Calculated properties

Task: estimate the HSE06 + transition-state theory with a kT/h prefactor result for Si dangling bond with two Si and one O back bonds near the Si(001)/SiO$_2$ interface (1.2 Å into the Si from interface 1, total charge 0, reaction: Si-H + HF → Si-F + H2) (remark: one path at one site in one model; the reactants have a lower arrangement; not checked against measurements).
Answer: base-10 logarithm of the zero-point-corrected forward rate in s⁻¹ at 125 °C 1.5 and base-10 logarithm of the zero-point-corrected forward rate in s⁻¹ at 400 °C 6.4

Task: estimate the r2SCAN + transition-state theory with a kT/h prefactor result for V_O near the a-SiO$_2$/a-InGaZnO$_4$ interface (0.3 Å into the amorphous SiO2 from interface 1, total charge +1, reaction: H in the O vacancy → the vacancy + H on a nearby anion) (remark: one path at one site in one model; may include a change elsewhere in the stack; not checked against measurements).
Answer: base-10 logarithm of the zero-point-corrected forward rate in s⁻¹ at 125 °C -9.8, base-10 logarithm of the zero-point-corrected forward rate in s⁻¹ at 400 °C -0.3, log10 k$_r$ (s⁻¹, ZPE-corrected, T = 125 °C) -2.5 and log10 k$_r$ (s⁻¹, ZPE-corrected, T = 400 °C) 4.1

Task: estimate the RPBE + transition-state theory with a kT/h prefactor result for a dangling bond of Si3≡C• type near the SiO$_2$ interface with both polar faces of 4H-SiC (model 2) (0.8 Å into the 4H-SiC from interface 2, the C face, (000-1), of 4H-SiC against SiO2, total charge 0, reaction: C• + H2 → C-H + H) (remark: one path at one site in one model; the same calculation in HSE06 missed its lab check).
Answer: base-10 logarithm of the zero-point-corrected forward rate in s⁻¹ at 125 °C 0.7, base-10 logarithm of the zero-point-corrected forward rate in s⁻¹ at 400 °C 5.9, log10 k$_r$ (s⁻¹, ZPE-corrected, T = 125 °C) 3.5 and log10 k$_r$ (s⁻¹, ZPE-corrected, T = 400 °C) 7.6

Q: What does r2SCAN+rVV10 + transition-state theory with a kT/h prefactor give for trivalent Si center back-bonded to two Si atoms and one O atom near the interface of Si(001)/SiO$_2$/HfO$_2$ (0.6 Å into the Si from interface 1, the upper (001) face of Si against SiO2, total charge 0, reaction: Si-H + HCl → Si-Cl + H2) (remark: one path at one site in one model; not checked against measurements)?
A: The base-10 logarithm of the zero-point-corrected forward rate in s⁻¹ at 125 °C is -20.3 and the base-10 logarithm of the zero-point-corrected forward rate in s⁻¹ at 400 °C is -6.5.

Task: estimate the r2SCAN + transition-state theory with a kT/h prefactor result for a Si-centred dangling bond with mixed Si₂Ge back-bonding in HfO$_2$/SiO$_2$/Si$_{0.75}$Ge$_{0.25}$(001) strained to Si (0.4 Å into the Si0.75Ge0.25 from interface 1, the upper (001) face of Si0.75Ge0.25 against SiO2, total charge 0, reaction: Si• + H2 → Si-H + H) (remark: one path at one site in one model; the released atom ends up bonded, not free; a higher saddle may be missing; the same calculation in HSE06 missed its lab check).
Answer: base-10 logarithm of the zero-point-corrected forward rate in s⁻¹ at 125 °C -2.5 and base-10 logarithm of the zero-point-corrected forward rate in s⁻¹ at 400 °C 4.0

Q: What does r2SCAN+rVV10 + transition-state theory with a kT/h prefactor give for a Si dangling bond (two O neighbors and one Si neighbor) near the interface between SiO$_2$ and Si$_{0.75}$Ge$_{0.25}$(110) pseudomorphically strained to Si (1.4 Å into the amorphous SiO2 from interface 1, total charge 0, reaction: Si• + HF → Si-F + H) (remark: one path at one site in one model; not checked against measurements)?
A: The base-10 logarithm of the zero-point-corrected forward rate in s⁻¹ at 125 °C is 4.3, the base-10 logarithm of the zero-point-corrected forward rate in s⁻¹ at 400 °C is 8.0, the log10 k$_r$ (s⁻¹, ZPE-corrected, T = 125 °C) is -10.2 and the log10 k$_r$ (s⁻¹, ZPE-corrected, T = 400 °C) is -0.5.

Task: estimate the HSE06 + transition-state theory with a kT/h prefactor result for an O vacancy near the interface of amorphous Al2O3 on amorphous InGa3Zn2O8 (2.0 Å into the amorphous Al2O3 from interface 1, total charge +2, reaction: H in the O vacancy + H on a nearby anion → the vacancy + H2) (remark: one path at one site in one model; not checked against measurements).
Answer: base-10 logarithm of the zero-point-corrected forward rate in s⁻¹ at 125 °C -7.3, base-10 logarithm of the zero-point-corrected forward rate in s⁻¹ at 400 °C 1.2, log10 k$_r$ (s⁻¹, ZPE-corrected, T = 125 °C) 6.4 and log10 k$_r$ (s⁻¹, ZPE-corrected, T = 400 °C) 9.3